Simulation summary

Ti2Ni3Pd3 intermetallic [C222, No. 21] / HSE06 / calculated band gap 0.00 eV
As3GaIn5P3 [P3m1, No. 156] / PET-MAD-S 1.6 (machine-learned potential) / minimum optical phonon frequency ω_min at the Γ point (imaginary modes negative) 31.59 cm⁻¹ / orientation-averaged phonon thermal conductivity at 300 K 18.68 W/(m·K) / κL perpendicular to c at 300 K 19.86 W/(m·K) / κph ∥ c at 300 K 16.31 W/(m·K) / κl,avg (300 K, no isotope scattering) 18.76 W/(m·K)
tantalum carbide (TaC) [Cmcm, No. 63] / PBEsol / minimum optical phonon frequency ω_min at the Γ point (imaginary modes negative) 143.0 cm⁻¹
indium telluride (In2Te5) [I4/m, No. 87] / r2SCAN / ρ_calc 5.699 g/cc / average nearest-neighbor distance 2.864 angstrom / cell length a 8.254 angstrom / c-axis length 7.422 angstrom / average bond length from Te to its 3 closest atoms 2.933 angstrom
cadmium silver titanium sulfide (CdAg2TiS4) [I-4, No. 82] / PBEsol / ΔEf -0.64 eV per atom
ordered LiSe0.75S0.25 [P3m1, No. 156], strained +5.4% in shear between [0001] and [11-20] / PBEsol / minimum optical phonon frequency ω_min at the Γ point (imaginary modes negative) 18.31 cm⁻¹
calcium yttrium aluminum oxide (CaY2AlO) [P4/mmm, No. 123] / PBEsol / ΔEf -1.41 eV per atom
MoSi2-type PdTi2, -1.5% (110) biaxial strain / HSE06 / DOS within ~0.2 eV of EF 0.442 states/eV per atom / mean magnitude of the group velocity on the Fermi surface 5.811 10⁵ m/s / strain energy 6.221 meV per atom / average in-plane stress (tensile positive) -4.075 GPa